{"compound": "gaseous C2H2", "system": "name: acetylene", "method": "G0W0@ωB97X-D3(BJ)//ωB97X-D3(BJ)", "remark": "not checked against measurements", "EB of occupied level 4 (numbered from the HOMO, degenerate levels grouped) [eV]": 24.6}